* NaAlPb₂O₆ [R3, rhombohedral]: DFT-PBEsol volume 12.3 Å³/atom